Task: estimate the HSE06 result for Ga3Te3I2Br (space group P31m, No. 157).
Answer: computed least direct gap 2.08 eV

Task: estimate the r2SCAN+rVV10 result for LiBC (space group P63/mmc).
Answer: formation energy -0.45 eV/atom

Q: What does HSE06 give for InCsBr3 (space group Fm-3m, No. 225)?
A: The computed least direct gap is 1.82 eV.

Q: What does r2SCAN+rVV10 give for Cs5SeI3 (space group P4/mmm, No. 123)?
A: The net magnetic moment is 0.00 μB/atom.

Q: What does r2SCAN+U give for MnCs3Br5 (space group I4/mcm, No. 140) (remark: the magnetic order is undecided)?
A: The net magnetic moment is 0.56 μB/atom.

Task: estimate the r2SCAN result for ZrPtSb (space group Pnma).
Answer: volume 20.1 Å³/atom

Task: estimate the r2SCAN+U result for Pb2TiVO6 (space group Pmm2).
Answer: bulk modulus 70 GPa

Q: What does r2SCAN+rVV10 give for Bi4RuBr2 (space group C2/m, No. 12)?
A: The net magnetic moment is 0.00 μB/atom.